Formula & Case & Functional & Remark & Minimum H-bond length, surface N-H···O (H···acceptor distance) [Å] & Largest change in d(Si–O) from the free to the adsorbed molecule [Å] \\
\hline
SiPh(OMe)3 adsorbed on amorphous Si3N4 with 4.3 NH2 and 4.3 NH per nm² & not dissociated, surface concentration 0.43E14 cm-2 & r²SCAN+rVV10 & one small patch, and a learned potential made the glass; the surface is metastable, as it has a lower form & 2.10 & 0.012 \\